Simulation summary

| Compound | System | Method | Shortest Mn–B bond length, q = +2 [Å] | Shortest Mn–B bond length, q = +1 [Å] | Shortest Mn–B bond length, q = 0 [Å] | Shortest Mn–B bond length, q = -1 [Å] |
|---|---|---|---|---|---|---|
| zinc-blende boron nitride | Mn at an interstitial site (Mn_i) | DFT-r2SCAN | 1.81 | 1.78 | 1.78 | 1.81 |